{"formula": "rutile SnO2", "case": "aluminum on the tin site (Al_Sn), charge +1, spin 1, about C1 symmetry, nucleus: Sn with 6 O at 2.06 to 2.09 Å, 3.68 Å from the atom with the most spin", "xc": "r2SCAN on HSE06 geometries", "remark": "the isotropic part lacks core polarization", "a_iso(¹¹⁹Sn) [MHz]": 26.8, "¹¹⁹Sn dipolar hyperfine coupling T (A∥ = a_iso + 2T) [MHz]": -0.25}